Q: What does GW (G₀W₀@PBE) give for rock-salt AgCl in Fm-3m (ε_[001] = +1.6%, uniaxial)?
A: The computed bandgap energy is 2.33 eV.
Experimentally, unstrained AgCl (Fm-3m) has a band gap of 3.2 eV (indirect).